Simulation summary

[TASK] silver zinc aluminum selenide AgZn₂AlSe₄ (space group I4̄2m): theoretical direct–fundamental bandgap difference (TASK) = 0.00 eV
[TASK] NaBa3Ti5Ta3O21 (space group Cmc21): theoretical direct–fundamental bandgap difference (TASK) = 0.00 eV
[TASK] chalcopyrite magnesium silicon arsenide: theoretical direct–fundamental bandgap difference (TASK) = 0.00 eV
[TASK] titanium tin oxide Ti₃Sn₇O₂₀ (space group Cmmm): theoretical direct–fundamental bandgap difference (TASK) = 0.00 eV
[TASK] LaScTeO₆ (space group P3̄1c): theoretical direct–fundamental bandgap difference (TASK) = 0.00 eV
[TASK] Nb₂O₂(Se₂O₅)(SeO₃)₂ (space group Pc): theoretical direct–fundamental bandgap difference (TASK) = 0.01 eV
[TASK] strontium digermanide (space group Pnma): theoretical direct–fundamental bandgap difference (TASK) = 0.23 eV
[TASK] RbPSe₃ (space group P3₁21): theoretical direct–fundamental bandgap difference (TASK) = 0.00 eV
[TASK] platinum indium gallium oxide PtIn₆Ga₂O₈ (space group Fm3̄m): theoretical direct–fundamental bandgap difference (TASK) = 0.03 eV
[TASK] calcium zinc oxide Ca₃ZnO₄ (space group R3̄c): theoretical direct–fundamental bandgap difference (TASK) = 0.00 eV
[TASK] tetragonal strontium stannate: theoretical direct–fundamental bandgap difference (TASK) = 0.01 eV
[TASK] MgGa2SnN4 (space group Pc): theoretical direct–fundamental bandgap difference (TASK) = 0.00 eV
[TASK] strontium phosphide SrP₃ (space group C2/m): theoretical direct–fundamental bandgap difference (TASK) = 0.05 eV
[TASK] barium calcium titanium oxide BaCaTi₂O₆ (space group Amm2): theoretical direct–fundamental bandgap difference (TASK) = 0.76 eV
[TASK] magnesium cadmium zinc selenide Mg₂CdZnSe₄ (space group I4̄2m): theoretical direct–fundamental bandgap difference (TASK) = 0.00 eV
[TASK] calcium titanium oxide CaTi₂O₅ (space group Pbam): theoretical direct–fundamental bandgap difference (TASK) = 0.02 eV